formula & case & functional & remark & segregation energy from the fifth atomic layer to the top atomic layer (a covered site) (negative if favourable) [eV] & segregation energy from the fifth atomic layer to the top atomic layer (a threefold site) (negative if favourable) [eV] & relative energy of the impurity in the third vs. the fifth atomic layer (negative if the third is more stable) [eV] \\
\hline
H/GaN(0001) & neutral Sc atom on Ga's site, H-covered to 0.75 monolayer, 1.05 nm² periodic surface cell & ωB97M-V//r2SCAN+rVV10 & r2SCAN+rVV10 missed its lab check & 0.71 & -0.31 & 0.05 \\